{"formula": "diamond (C)", "case": "(Mg_C–H_i) defect complex, charge +1, spin 1, about C3v symmetry", "xc": "HSE", "remark": "such values missed their lab check; not corrected for spin contamination", "zero-field splitting D (spin-spin part only) [MHz]": 2075, "size of the zero-field splitting E (spin-spin part only) [MHz]": 0.00}
{"formula": "ZrSiO4", "sg": "I41/amd", "case": "N on O's site next to Y on Zr's site, charge 0, spin 1, about Cs symmetry", "xc": "HSE", "remark": "such values missed their lab check; not corrected for spin contamination; values under 150 MHz may be the supercell's", "zero-field splitting D (spin-spin part only) [MHz]": 45673, "size of the zero-field splitting E (spin-spin part only) [MHz]": 37}